Simulation summary

PET-OMat-S (machine-learned potential) predicts that Ca2PtNi3 [R-3m] has a lowest optical phonon at the zone centre (negative if imaginary) of 118.7 cm⁻¹.
HSE06 hybrid DFT predicts that KClF6 [R-3] has a calculated smallest direct gap of 4.486 eV.
BEEF-vdW gives Hf2WTiSi4 [Pmm2] a density of states within about 0.2 eV of the Fermi level of 0.588 states/eV per atom.
GGA-PBEsol predicts that Sr2Cu3Ge [R-3m] has a formation energy of -0.10 eV per atom.
mTASK predicts that CsK2YNb2O8 [P-3m1] (remark: doubtful) has a hole mass (harmonic mean over directions) of 4.995 m_e.
r2SCAN meta-GGA predicts that TiNi3Al2 [P4/mmm] has a formation energy of -0.58 eV per atom.
HSE06 hybrid DFT predicts that Ta5Rh [P4/mmm] has a calculated band gap of 0.00 eV.
SCAN gives MgVFe4 [F-43m] (fixed MgTiFe4 cell) (remark: doubtful) a net magnetic moment of 1.19 μB per atom.
r2SCAN meta-GGA predicts that MgBeGe2P4 [I-4] (remark: doubtful) has a mean electron effective mass of 0.50 electron masses.
MGGAC gives Ag2PbZrS2Se2 [C2] a hole mass (harmonic mean over directions) of 0.369 m_e.
SevenNet-l3i5 (machine-learned potential) gives BaSnTeO6 [P-6c2] a formation energy of -1.79 eV per atom.
vdW-DF-cx gives InAlCl6 [C2] (-0.5% biaxial strain in the (001) plane) a volume of 24.6 Å³ per atom.
DFT-LDA gives Cs2ZnF5 [P4/mmm] (+2% biaxial strain in the (001) plane) a volume of 19.4 Å³ per atom.
MGGAC gives CaLaAg2As2 [P-3m1] (fixed CaLaPd2As2 cell) a density of states within about 0.2 eV of the Fermi level of 0.315 states/eV per atom.
r2SCAN meta-GGA predicts that SrB2SiS6 [P1] has a calculated smallest direct gap of 3.220 eV.
HSE06 hybrid DFT predicts that NbWRuC [P-6m2] has a formation energy of -0.21 eV per atom.